Task: estimate the MACE-MPA-0+D3(BJ) (machine-learned potential) result for CdAlSbSe (No. 160) ((0001) plane strained biaxially by -3%, remaining dimensions unchanged).
Answer: lowest ω_opt(Γ) (< 0 if imaginary) 32.47 1/cm

Q: What does PBEsol give for Pb2Cd2S3Te (No. 6)?
A: The lowest ω_opt(Γ) (< 0 if imaginary) is 21.49 1/cm.